ωB97X-D3(BJ) gives the transition state of the gas-phase ligand exchange Rh(CH2CHCH2)3 + Zn(C2H5)2 → Rh(CH2CHCH2)2(C2H5) + Zn(CH2CHCH2)(C2H5) (singlet path) a d(Rh–C) of the breaking bond of 2.14 Å, a Mayer bond order of the breaking Rh–C bond of 1.66, a d(Zn–C) of the breaking bond of 2.25 Å, a Mayer bond order of the breaking Zn–C bond of 0.37, a length of the developing rhodium–carbon bond of 2.38 Å and a MBO(Rh···C) for the bond being formed of 0.49.
ωB97X-D3(BJ) gives the product complex of the gas-phase protolysis Rh(CH2CHCHCH2)Cp + PH3 → Rh(CH2CHCHCH2)(PH2) + CpH (multiplicity: singlet) a r_Rh–C (bond cleaved in the reaction) of 2.14 Å, a Mayer bond order of the Rh–C bond broken in the reaction of 2.17, a r_H–P (bond cleaved in the reaction) of 2.55 Å, a Mayer bond order of the H–P bond broken in the reaction of 0.00, a distance between the Rh and P atoms that become bonded in the reaction of 2.39 Å and a Mayer bond order for the rhodium–phosphorus bond established in the course of the reaction of 0.81.
ωB97X-D3(BJ) gives the reactant complex of the gas-phase ligand exchange RhCl3 + Si(CH3)3(N(CH3)2) → Rh(N(CH3)2)Cl2 + SiCl(CH3)3 (singlet) a length of the extra rhodium-carbon bond connecting the two reaction partners of 2.54 Å, a Rh-C MBO (additional reactant–reactant bond) of 0.22, a length of the extra rhodium-hydrogen bond connecting the two reaction partners of 2.03 Å, a Rh-H MBO (additional reactant–reactant bond) of 0.14 and a sum of Hirshfeld atomic charges Σq over the fragment from reactant 1 of -0.41 e.
ωB97X-D3(BJ) gives the gas-phase reaction EtCpRh(CO)2 + HBr → RhBr(CO)$_2$ + EtCpH (EtCpH: 1-ethylcyclopentadiene) an internuclear separation of the reacting Rh–C bond in the first reactant of 2.22 Å, a first-reactant Mayer bond order for the Rh–C bond that undergoes reaction of 1.67, a q(Rh) (Hirshfeld, reactant 1) of 0.21 e, a bond distance d(H–Br) (reactant 2, reacting bond) of 1.42 Å and a second-reactant Mayer bond order for the H–Br bond that undergoes reaction of 0.99.